First-principles data

Formula, Symmetry, System, Theory, Calculated electronic band gap [eV]
SrHfN2O8, P-3, -, hybrid DFT (HSE06), 5.74
Ti₃V₂C₃N₂, "I4/mmm, no. 139", on the lattice of Hf3V2C3N2, PBEsol+DMFT, 0.00